Compound; System; Theory; Remark; log10 k_r (s⁻¹, ZPE-corrected, T = 125 °C); log10 k_r (s⁻¹, ZPE-corrected, T = 400 °C)
O₂Si≡Si• centre near the SiO2/Si(110) interface; 1.4 Å into the amorphous SiO2 from interface 1, total charge 0, reaction: among the atoms of Si• + H2S, a step that breaks S-H and forms Si-H; r2SCAN+rVV10 + transition-state theory with a kT/h prefactor; "one path at one site in one model; a more direct path may be much lower; the products have a lower arrangement; not checked against measurements"; 9.4; 11.0
SiO2 on Si0.5Ge0.5(001) strained to Si; Si dangling bond (backed by two Si and one Ge, a centre of the Pb family) near the interface, 0.9 Å into the Si0.5Ge0.5 from interface 1, total charge 0, reaction: Si• + HCl → Si-Cl + H; HISS + transition-state theory with a kT/h prefactor; "one path at one site in one model; a route with other bond changes is lower; the released atom ends up bonded, not free; the products have a lower arrangement; not checked against measurements"; 1.4; 6.3